Simulation summary

Compound	Symmetry	Functional	Remark	ΔH_mix relative to PdSe2 (P-3m1) and PdS2 (P-3m1) [meV atom⁻¹]
trigonal Pd4S7Se	No. 156	rMS-RPBEl	doubtful: it includes the strain energy of another functional's geometry	2.923